DFT results

rhombohedral Mg3Pt2In2 (space group R-3m, #166), at the lattice parameters of Mg3Ni2In2 / HSE06 / C33 176.8 GPa / C44 29.41 GPa / Poisson's ratio νH in the Hill approximation 0.368 / longitudinal wave velocity of the polycrystalline aggregate 4.432 km s⁻¹ / transverse acoustic velocity vT in polycrystalline form 2.027 km s⁻¹ / θD^el 261.6 K
tetragonal K2MgCl2I2 (space group I4/mmm, #139), at p = 1.5 GPa / r2SCAN / C33 47.32 GPa / C44 8.07 GPa / Poisson's ratio νH in the Hill approximation 0.294 / longitudinal wave velocity of the polycrystalline aggregate 3.692 km s⁻¹ / transverse acoustic velocity vT in polycrystalline form 1.994 km s⁻¹ / θD^el 213.3 K
tetragonal Rb2CdTiO4 (space group I-4, #82), at the lattice parameters of K2CdTiO4 / r2SCAN / C33 52.78 GPa / C44 13.79 GPa / Poisson's ratio νH in the Hill approximation 0.429 / longitudinal wave velocity of the polycrystalline aggregate 3.975 km s⁻¹ / transverse acoustic velocity vT in polycrystalline form 1.400 km s⁻¹ / θD^el 183.1 K
tetragonal ordered CdSe0.2Te0.8 (space group I-4m2, #119) / HSE06 / C33 52.96 GPa / C44 20.84 GPa / Poisson's ratio νH in the Hill approximation 0.338 / longitudinal wave velocity of the polycrystalline aggregate 3.307 km s⁻¹ / transverse acoustic velocity vT in polycrystalline form 1.636 km s⁻¹ / θD^el 168.8 K
hexagonal Hf2CBi (space group P63/mmc, #194) / r2SCAN / C33 237.8 GPa / C44 81.43 GPa / Poisson's ratio νH in the Hill approximation 0.316 / longitudinal wave velocity of the polycrystalline aggregate 4.018 km s⁻¹ / transverse acoustic velocity vT in polycrystalline form 2.086 km s⁻¹ / θD^el 264.5 K
rhombohedral BiGaCl6 (space group R-3, #148), at the lattice parameters of BiAlCl6 / r2SCAN / C33 64.25 GPa / C44 28.64 GPa / Poisson's ratio νH in the Hill approximation 0.260 / longitudinal wave velocity of the polycrystalline aggregate 3.810 km s⁻¹ / transverse acoustic velocity vT in polycrystalline form 2.169 km s⁻¹ / θD^el 247.2 K
tetragonal Ba2RuZnN (space group P4/mmm, #123) / r2SCAN / C33 269.3 GPa / C44 20.55 GPa / Poisson's ratio νH in the Hill approximation 0.287 / longitudinal wave velocity of the polycrystalline aggregate 4.063 km s⁻¹ / transverse acoustic velocity vT in polycrystalline form 2.221 km s⁻¹ / θD^el 251.6 K
hexagonal Na2NbVS4 (space group P-6m2, #187) / r2SCAN / C33 154.2 GPa / C44 47.25 GPa / Poisson's ratio νH in the Hill approximation 0.225 / longitudinal wave velocity of the polycrystalline aggregate 6.371 km s⁻¹ / transverse acoustic velocity vT in polycrystalline form 3.794 km s⁻¹ / θD^el 484.3 K
tetragonal BaMgPb (space group P4/nmm, #129) / N12 / C33 39.39 GPa / C44 12.03 GPa / Poisson's ratio νH in the Hill approximation 0.240 / longitudinal wave velocity of the polycrystalline aggregate 2.882 km s⁻¹ / transverse acoustic velocity vT in polycrystalline form 1.686 km s⁻¹ / θD^el 171.9 K
Ba4Mg3Al (space group P4/mmm) / r2SCAN / C33 25.66 GPa / C44 19.56 GPa / Poisson's ratio νH in the Hill approximation 0.223 / longitudinal wave velocity of the polycrystalline aggregate 3.227 km s⁻¹ / transverse acoustic velocity vT in polycrystalline form 1.928 km s⁻¹ / θD^el 185.3 K
trigonal Ta3TiC2Ge2 (space group P3m1, #156) / r2SCAN / C33 315.9 GPa / C44 168.4 GPa / Poisson's ratio νH in the Hill approximation 0.300 / longitudinal wave velocity of the polycrystalline aggregate 5.408 km s⁻¹ / transverse acoustic velocity vT in polycrystalline form 2.888 km s⁻¹ / θD^el 399.2 K
BaSi4O9 (space group P-6c2) / PBEsol / C33 292.4 GPa / C44 69.82 GPa / Poisson's ratio νH in the Hill approximation 0.270 / longitudinal wave velocity of the polycrystalline aggregate 7.979 km s⁻¹ / transverse acoustic velocity vT in polycrystalline form 4.477 km s⁻¹ / θD^el 642.1 K
tetragonal BaMgAsH (space group P4/nmm, #129) / HSE06 / C33 45.61 GPa / C44 28.13 GPa / Poisson's ratio νH in the Hill approximation 0.220 / longitudinal wave velocity of the polycrystalline aggregate 4.169 km s⁻¹ / transverse acoustic velocity vT in polycrystalline form 2.497 km s⁻¹ / θD^el 289.1 K
hexagonal KYO2 (space group P63/mmc, #194), at p = 10 GPa / PBEsol / C33 201.3 GPa / C44 52.43 GPa / Poisson's ratio νH in the Hill approximation 0.285 / longitudinal wave velocity of the polycrystalline aggregate 6.880 km s⁻¹ / transverse acoustic velocity vT in polycrystalline form 3.774 km s⁻¹ / θD^el 515.7 K
tetragonal Ag4Cu3Al (space group I4/mmm, #139) / PBEsol / C33 143.6 GPa / C44 69.04 GPa / Poisson's ratio νH in the Hill approximation 0.371 / longitudinal wave velocity of the polycrystalline aggregate 4.414 km s⁻¹ / transverse acoustic velocity vT in polycrystalline form 1.998 km s⁻¹ / θD^el 275.4 K
trigonal ZrWSe2Te2 (space group P-3m1, #164) / rev-vdW-DF2 / C33 47.17 GPa / C44 22.82 GPa / Poisson's ratio νH in the Hill approximation 0.235
Sr3Bi2Se4Te2 (space group R-3m), on the lattice of Sr3Bi2S4Te2 / HSE06+D3(BJ) / C33 96.52 GPa / C44 59.34 GPa / Poisson's ratio νH in the Hill approximation 0.279
ScSF (space group P4/nmm) / PBEsol / C33 230.5 GPa / C44 60.79 GPa / Poisson's ratio νH in the Hill approximation 0.277 / longitudinal wave velocity of the polycrystalline aggregate 7.412 km s⁻¹ / transverse acoustic velocity vT in polycrystalline form 4.118 km s⁻¹ / θD^el 575.4 K
TiAgAl (space group P63/mmc) / PBEsol / C33 176.6 GPa / C44 51.06 GPa / Poisson's ratio νH in the Hill approximation 0.290 / longitudinal wave velocity of the polycrystalline aggregate 5.683 km s⁻¹ / transverse acoustic velocity vT in polycrystalline form 3.089 km s⁻¹ / θD^el 405.9 K
tetragonal HfCo4Zn2Ge (space group P4/mmm, #123) / PBEsol / C33 234.9 GPa / C44 109.3 GPa / Poisson's ratio νH in the Hill approximation 0.319 / longitudinal wave velocity of the polycrystalline aggregate 5.353 km s⁻¹ / transverse acoustic velocity vT in polycrystalline form 2.761 km s⁻¹ / θD^el 400.4 K
Ba2TlVO6 (space group R-3), on the lattice of Ba2TlNbO6 / PBEsol / C33 167.2 GPa / C44 36.04 GPa / Poisson's ratio νH in the Hill approximation 0.348 / longitudinal wave velocity of the polycrystalline aggregate 4.452 km s⁻¹ / transverse acoustic velocity vT in polycrystalline form 2.150 km s⁻¹ / θD^el 293.6 K
tetragonal La4AsTe7 (space group P-4m2, #115) / r2SCAN / C33 96.05 GPa / C44 27.87 GPa / Poisson's ratio νH in the Hill approximation 0.282 / longitudinal wave velocity of the polycrystalline aggregate 3.806 km s⁻¹ / transverse acoustic velocity vT in polycrystalline form 2.097 km s⁻¹ / θD^el 220.6 K
hexagonal Zr3Zn4Si2 (space group P-62m, #189) / PBEsol / C33 188.2 GPa / C44 104.4 GPa / Poisson's ratio νH in the Hill approximation 0.334 / longitudinal wave velocity of the polycrystalline aggregate 5.360 km s⁻¹ / transverse acoustic velocity vT in polycrystalline form 2.679 km s⁻¹ / θD^el 354.5 K
tetragonal ScIrRuB2 (space group I-4m2, #119) / r2SCAN / C33 211.6 GPa / C44 84.39 GPa / Poisson's ratio νH in the Hill approximation 0.282 / longitudinal wave velocity of the polycrystalline aggregate 5.619 km s⁻¹ / transverse acoustic velocity vT in polycrystalline form 3.097 km s⁻¹ / θD^el 446.3 K
Lu4InGaN2 (space group P-6m2), on the lattice of Y4InGaN2 / PBEsol / C33 137.3 GPa / C44 49.66 GPa / Poisson's ratio νH in the Hill approximation 0.194 / longitudinal wave velocity of the polycrystalline aggregate 3.829 km s⁻¹ / transverse acoustic velocity vT in polycrystalline form 2.361 km s⁻¹ / θD^el 286.0 K
rhombohedral MgY2SiO6 (space group R-3, #148) / r2SCAN / C33 361.2 GPa / C44 73.60 GPa / Poisson's ratio νH in the Hill approximation 0.291 / longitudinal wave velocity of the polycrystalline aggregate 7.602 km s⁻¹ / transverse acoustic velocity vT in polycrystalline form 4.129 km s⁻¹ / θD^el 631.5 K
tetragonal Hf3MoC4 (space group I4/mmm, #139) / PBEsol / C33 577.2 GPa / C44 172.8 GPa / Poisson's ratio νH in the Hill approximation 0.207 / longitudinal wave velocity of the polycrystalline aggregate 6.659 km s⁻¹ / transverse acoustic velocity vT in polycrystalline form 4.046 km s⁻¹ / θD^el 587.8 K
tetragonal W4Ag (space group I4/m, #87) / HSE06 / C33 405.2 GPa / C44 98.77 GPa / Poisson's ratio νH in the Hill approximation 0.362 / longitudinal wave velocity of the polycrystalline aggregate 4.661 km s⁻¹ / transverse acoustic velocity vT in polycrystalline form 2.166 km s⁻¹ / θD^el 287.6 K
tetragonal Co8Li3ZnGe4 (space group I4/mmm, #139) / PBEsol / C33 187.1 GPa / C44 102.9 GPa / Poisson's ratio νH in the Hill approximation 0.244 / longitudinal wave velocity of the polycrystalline aggregate 5.642 km s⁻¹ / transverse acoustic velocity vT in polycrystalline form 3.283 km s⁻¹ / θD^el 486.3 K
tetragonal Nb8Al (space group I4/mmm, #139) / PBEsol / C33 244.2 GPa / C44 45.27 GPa / Poisson's ratio νH in the Hill approximation 0.411 / longitudinal wave velocity of the polycrystalline aggregate 5.180 km s⁻¹ / transverse acoustic velocity vT in polycrystalline form 2.015 km s⁻¹ / θD^el 262.8 K
tetragonal RhAgIr6 (space group P4/mmm, #123) / r2SCAN / C33 471.3 GPa / C44 171.8 GPa / Poisson's ratio νH in the Hill approximation 0.290 / longitudinal wave velocity of the polycrystalline aggregate 5.160 km s⁻¹ / transverse acoustic velocity vT in polycrystalline form 2.804 km s⁻¹ / θD^el 382.4 K
tetragonal YIn2AlN4 (space group P4/mmm, #123) / PBEsol / C33 309.3 GPa / C44 131.7 GPa / Poisson's ratio νH in the Hill approximation 0.233 / longitudinal wave velocity of the polycrystalline aggregate 7.064 km s⁻¹ / transverse acoustic velocity vT in polycrystalline form 4.170 km s⁻¹ / θD^el 596.5 K